Simulation summary

We ran HSE06 on r²SCAN+rVV10 geometries on wurtzite Al0.75Sc0.25N with La on 8.33% of the cation sites (stress-free, one quasi-random Al32Sc12La4N48 cell, uniform polarization reversal through the layered hexagonal structure) (remark: not checked against measurements) and found that its barrier height for polarization switching is 177.1 meV per formula unit.
When Ru on the Al site at the (101)[010] symmetric tilt grain boundary in θ-CuAl2 (one solute atom per 0.92 nm²) is calculated with RPBE (remark: not checked against measurements; a lower structure of the clean boundary exists), the Rice-Wang change in work of separation per solute atom, solute at its most stable site on either fracture surface (negative if embrittling) is 0.52 eV.
When CH2CHCH* decomposition to C2H2* + CH2* on an Si-terminated IrSi(011) slab with axes labelled so that b < a < c is calculated with r²SCAN+rVV10//rev-vdW-DF2 (remark: the same calculation in rev-vdW-DF2 missed its lab check), the activation barrier relative to the adsorbed reactant is 1.60 eV.
We ran LAK on r²SCAN geometries on an O atom (bonded to 4 In at 2.08 to 2.37 Å) in amorphous In2O3 (defect-free, quenched sample 2) (remark: such values missed their lab check; a learned potential made the glass) and found that its NQCC C_Q for ¹⁷O is -2.58 MHz.